formula	space group	system	method	result
SeOF2	Pca21	at 2 GPa	r2SCAN+D3(BJ)	longest distance from F to its first shell of neighbours 1.753 Å; change in volume -9.450 %
MoN2F4	P-1, no. 2	+0.8% uniaxial strain along [100]	r2SCAN+rVV10	longest distance from F to its first shell of neighbours 2.080 Å; mean transverse strain -0.195 %
C2F6S	P21/m, no. 11	at 1 GPa	r2SCAN+D3(BJ)	longest distance from F to its first shell of neighbours 1.569 Å; change in volume -7.273 %
MgBiSbF12	P1	+3% biaxial strain in the (001) plane	r2SCAN+D3(BJ)	longest distance from F to its first shell of neighbours 2.071 Å; strain normal to the (001) plane -1.919 %